According to LDA, KO3Br (space group #160) ([0001]–[11-20] shear strain: +1.5%) has a CBM effective mass of 0.51 m₀.
At the PBEsol level, Ga2AlAs3 (space group #44) (uniaxial strain ∥ [010]: +0.8%) shows a CBM effective mass of 0.04 m₀.